Task: estimate the DFT (PBE) result for Sb replacing S in a sheet of indium monosulfide (12.5% Sb) (remark: doubtful: the moment doesn't fit the electron count, so bands are partly filled on this k-mesh).
Answer: net spin magnetic moment per cell 0.750 Bohr magnetons and maximum local spin moment 0.102 Bohr magnetons

Task: estimate the DFT (LDA) result for a (11-20)-oriented trigonal ZnCdSe2 surface [P3m1, no. 156] (4.1 Å film).
Answer: average distance from each atom to its closest neighbor 2.388 Å, separation of the film's two opposite outermost atomic planes 2.673 Å and closest atom–atom distance 2.338 Å

Q: What does DFT (r2SCAN) give for rhombohedral TaHf [R-3m, no. 166]?
A: The density of states N(E) averaged over approximately EF ± 0.2 eV is 1.218 states/eV per atom and the mean Fermi speed is 5.324 10⁵ m/s.

Q: What does rev-vdW-DF2 give for HfTaTe4 [P2/m]?
A: The formation energy per atom is -0.5 eV atom⁻¹.

Task: estimate the DFT (PBEsol) result for monoclinic AlB2P2As [Cm, no. 8] (under +3% of biaxial strain in the (10-10) plane (on the ordered crystal's own axes)).
Answer: a-axis lattice constant 5.680 Å, unit cell dimension b 3.445 Å and c lattice constant 9.250 Å

Q: What does r2SCAN+rVV10 give for a (010)-oriented monoclinic Zn4S3Se surface [Cm, no. 8] (9.8 Å film)?
A: The ionization potential is 6.2 eV.

Q: What does DFT (PBE) give for a (11-20)-oriented trigonal NbZrHfN3 surface [P3m1, no. 156] (8.0 Å film)?
A: The average distance from each atom to its closest neighbor is 2.131 Å, the separation of the film's two opposite outermost atomic planes is 6.548 Å and the closest atom–atom distance is 2.023 Å.

Q: What does PET-OMat-S (machine-learned potential) give for rhombohedral Zn4MgS5 [R3m, no. 160]?
A: The volume is 21 A^3/atom.

Task: estimate the DFT (PBEsol) result for orthorhombic SnGeN2 [Ima2, no. 46].
Answer: theoretical E_gap 0.6 eV

Q: What does EAM (force field) give for a (10-10)-oriented trigonal MoW2 surface [P-3m1, no. 164] (11.5 Å film)?
A: The surface energy σ is 3.0 J/m2.

Q: What does MACE-MPA-0 (machine-learned potential) give for Mg2Zn3CdO6 [Cm]?
A: The compression modulus is 112 GPa.

Task: estimate the WC result for the (0001) surface of Rh3Si2 [P-3m1] (5.0 Å film).
Answer: density of states N(E) averaged over approximately EF ± 0.2 eV 0.570 states/eV per atom